Within r2SCAN+U, F6 Fr2 Mn1 (Fm3̄m) is found to have an electron density of states mass of 7.8 m_e, an effective density of conduction states at 300 K of 5.5e+20 per cm³, a distance to the next conduction band of its spin of 0.02 eV, a distance to the conduction bottom of the other spin of 0.67 eV, a hole mass of 4.1 m_e and a hole density of states mass of 4.9 m_e.